compound; case; method; remark; result
interstitial H in amorphous In-Zn oxide (In:Zn = 1:1); 162-atom sample no. 1, Fermi level at the conduction band minimum, against ½H2; HSE06 (relaxed in HSE06); "a learned potential made the glass; the activation energy is too high, to judge by measurements"; E_f + E_m (lowest formation energy, long-range migration barrier), q = +1 0.00 eV
non-crystalline SiO2 with 4.1 surface OH groups per square nanometer; "reaction O-[C3H9Si]* + Ru(acac)2(CO)2 → O-Ru(acac)(CO)2* + [C3H9Si]acac (Ru(acac)2(CO)2 = bis(acetylacetonato)dicarbonylruthenium) at a full inhibitor layer of (dimethylamino)trimethylsilane (bound by SiMe3(NMe2) + H* → SiC3H9* + C2H7N; 2.8 per nm²), less one molecule per cell,, slab cell with a surface area of 1.45 nm²"; HSE06-D3(BJ)//r2SCAN+rVV10; "not checked against measurements; a higher saddle may lie on the way; crowded by its periodic images; one patch of a glass that a learned potential made; the slab has a lower form"; activation barrier relative to the adsorbed state 3.23 eV
SiFI3* dissociation into SiI3* and F* on the Si-terminated C49-TiSi2(021) surface (a < c < b); -; harmonic transition-state theory on RPBE//rev-vdW-DF2; "the path may rise further; only an estimate, as no saddle converged; the reactant is unbound in this method, so this means little"; "log10 of the forward rate constant in s⁻¹ at 200 °C 10.2; log10 of the forward rate constant in s⁻¹ at 300 °C 10.7; log10 of the forward rate constant in s⁻¹ at 400 °C 11.0"
gas-phase DEA channel Sb(CF3)2 + e⁻ → Sb(CF3) + CF3⁻; -; B2GP-PLYP-D3(BJ)//ωB97X-D3(BJ); not checked against measurements; thermochemical threshold at 0 K 0.44 eV
sp²-bonded a-BN; one Xe atom, at rest in the deepest energy well of a single cell, centered 3.09 Å from the closest atom of the undisturbed matrix, with a closest contact of 3.20 Å between Xe and B; r2SCAN+rVV10; the glass is a bond-switching model; "guest harm. vib. freq. (highest, glass fixed) 100 cm^-1; 2nd largest harmonic wavenumber of the guest species with the host immobilized 50 cm^-1; harmonic wavenumber ν̃ of the 3rd highest guest mode in a rigid glass matrix 40 cm^-1"
gas-phase dissociation SrMe → Sr + CH3; -; r2SCAN-D4//ωB97X-D3(BJ); not checked against measurements; D_0 1.60 eV
K/Ta co-substituted Sr3Ti2O7 (Ruddlesden-Popper phase, 2 K replacing Sr and 2 Ta replacing Ti in 2 f.u.); lowest arrangement found, stress-free, space group C2, the ideal Ruddlesden-Popper cell's axes a ≤ b; DFT (PBEsol); "not checked against measurements; includes local shifts around the defects"; "average polar displacement of Ti along a 0.000 angstrom; average b-axis polar displacement of titanium atoms 0.000 angstrom; c component of the average Ti polar displacement 0.116 angstrom"
aqueous [Si(C6H5O2)2(OH)2]; "tetrahedral, singlet, ligand bound by 2 phenolic O, protonated at phenolic O ×2; ligand, in any protonation state: catecholate"; ωB97M-V/SMD//B3LYP-D4 with no outer waters; -; "lowest Wiberg bond order from Si to the ligand's phenolic O 0.68; highest Wiberg bond order from Si to the ligand's phenolic O 0.70; WBI(Si–OH) 0.78"